DFT results

## CaGaAlS₄ (Cmcm, #63), neutral S monovacancy (V_{S}) (4-fold site), 56-atom cell
B1WC results
calculated widest gap near the Fermi level: 2.623 eV
calculated gap between filled and empty levels: 2.623 eV